DFT results

Q: What does DFT-r2SCAN give for LiAl(SeO₄)₂ in C2, No. 5?
A: The E_f is -1.41 eV atom⁻¹.

As measured, CaCO3 (R-3c) has a formation enthalpy of -1207.6 kJ/mol (298 K).
Q: What does DFT-PBEsol give for CaCO₃ in P2₁/c, No. 14?
A: The E_f is -2.11 eV atom⁻¹.

Measurements on TiO (cubic, Fm-3m) find a formation enthalpy of -519.7 kJ/mol, or -2.693 eV/atom (298 K).
Q: What does DFT-r2SCAN give for TiO in Pm-3m, No. 221?
A: The E_f is -2.66 eV atom⁻¹.

Task: estimate the r2SCAN+U result for Ni₂SiO₅ in Pm, No. 6.
Answer: E_f -1.76 eV atom⁻¹

Task: estimate the r2SCAN+rVV10 result for HfMoO₅ in P-1, No. 2.
Answer: E_f -2.82 eV atom⁻¹

Q: What does r2SCAN+U give for Mn₂FeReO₆ in R3, No. 146?
A: The E_f is -1.83 eV atom⁻¹.

Q: What does r2SCAN+U give for SrY₂NiO₅ in P4/mbm, No. 127?
A: The E_f is -3.10 eV atom⁻¹.

Task: estimate the r2SCAN+rVV10 result for SiNH in Pmn21 (no spin).
Answer: E_f -0.75 eV atom⁻¹

Task: estimate the r2SCAN+rVV10 result for ScCoPdIn in P4/nmm, No. 129.
Answer: E_f -0.58 eV atom⁻¹

Task: estimate the DFT-r2SCAN result for Ni₂Pd₄CuAg in P4/mmm, No. 123.
Answer: E_f -0.03 eV atom⁻¹

Task: estimate the DFT-r2SCAN result for La₂MoO₅ in P4/m, No. 83.
Answer: E_f -3.19 eV atom⁻¹

Q: What does DFT-r2SCAN give for LiMn₂Pd₃ in C2/m, No. 12?
A: The E_f is -0.50 eV atom⁻¹.

Task: estimate the DFT-r2SCAN result for SrAu₄S₃ in Pnma, No. 62.
Answer: E_f -0.65 eV atom⁻¹

Task: estimate the r2SCAN+rVV10 result for V3Se5 in P63/mmc.
Answer: E_f -0.83 eV atom⁻¹

Q: What does DFT-r2SCAN give for Ti₂NiGe₂ in P2₁/m, No. 11?
A: The E_f is -0.58 eV atom⁻¹.

As measured, Pb3(PO4)2 (C2/c) has a formation enthalpy of -620.3 kcal/mol (single crystal, 298 K).
Task: estimate the DFT-r2SCAN result for monoclinic Pb3(PO4)2 in C2/c.
Answer: E_f -2.06 eV atom⁻¹